Calculated properties

At the HSE06 level, Ni2Pd2Zn3 (100) [No. 166] (film 10.0 angstroms in thickness) shows a work function of 4.2 eV. According to PBEsol, GeLaPt2 (001) [No. 63] (film 12.5 angstroms in thickness) has a work function of 3.6 eV. At the r2SCAN+SOC level, Ag6La5Sr (010) [No. 65] (film 8.0 angstroms in thickness) shows a work function of 2.9 eV. At the HSE06 level, SScZr (100) [No. 129] (film 5.4 angstroms in thickness) shows a work function of 3.3 eV. According to LDA+U, a (100) slab of LaP2PdRh (slab thickness of about 8 Å, surface indexed in the ordered cell) has a work function of 4.3 eV. At the PBEsol level, a (11-20) film of LaTaSi3 (about 9 Å thick (on the ordered crystal's own axes), with Ge for the outermost Si) shows a work function of 4.3 eV. According to optPBE-vdW, a (010) slab of As3Fe2Ti4 (approximately 11 Å in thickness, {10-10}-oriented in the parent hexagonal frame, niobium in place of the outermost titanium) has a work function of 4.2 eV. At the PBEsol+D3 level, Al2As4In3Sb (010) [No. 44] (film 6.4 angstroms in thickness) (remark: doubtful) shows a work function of 4.7 eV. At the r2SCAN level, CuNi (001) [No. 141] (film 15.7 angstroms in thickness) (remark: doubtful) shows a work function of 4.8 eV. According to r2SCAN, BiTeY2 (11-20) [No. 166] (film 4.4 angstroms in thickness) has a work function of 3.3 eV. At the HSE06 level, Ag3InZn3 (0001) [No. 176] (film 11.6 angstroms in thickness) shows a work function of 4.5 eV. At the rev-vdW-DF2 level, the (11-20) surface of W3MoC4 [P-6m2] (7.2 Å film) shows a work function of 4.8 eV. According to HSE06, Te_Se (next to 2 Mo and 1 Sn) in a sheet of MoSe4Sn (1 out of 24) (remark: doubtful) has a work function of 5.5 eV. At the PBEsol level, AlSi2Zr2 (010) [No. 15] (film 5.2 angstroms in thickness) (remark: doubtful: the k-mesh, or the interpolation on it, may be too coarse) shows a work function of 3.9 eV. At the r2SCAN level, HfIrPdSc (110) [No. 216] (film 9.2 angstroms in thickness) shows a work function of 3.9 eV. At the HSE06 level, the (100) surface of MnFeAl2 [I-4m2] (5.4 Å film) shows a work function of 4.3 eV.